Calculated properties

- α-cristobalite SiO2(101) with 4.9 single silanols per nm², band of the Zr-Cl stretch of Cl bonded to Zr (mixed with the skeletal bend at Hf bonded to five O; one mode per cell) at the reacting site after the step Hf-O-H* + ZrCl4 → Hf-O-ZrCl3* + HCl (earlier: HfCl4 binds at O-H and loses Cl as HCl, then H2O replaces the grafted group's Cl with OH, releasing HCl (three times)), 1.6 nm² cell: r2SCAN+rVV10 (remark: not checked against measurements; the product may have lower forms; less sure, as it couples to atoms that were held) IR band intensity per simulation cell (electric field along the surface normal) 1.1 km/mol
- H/Si(001)-(2×1) (fully covered apart from the reacting sites), band of the Ge-B stretch of BH2 bonded to Ge and Si (mixed with the Si-B stretch of BH2 bonded to Ge and Si; motion of the slab's own bonds; one mode per cell) at the reacting site after the step B2H6(g) → BH3* + BH3(g) (at the two atoms of one dimer (bare Si and bare Ge)), cell area 2.4 nm²: PBEsol (remark: not checked against measurements; the product may have lower forms) IR band intensity per simulation cell (electric field along the surface normal) 1.2 km/mol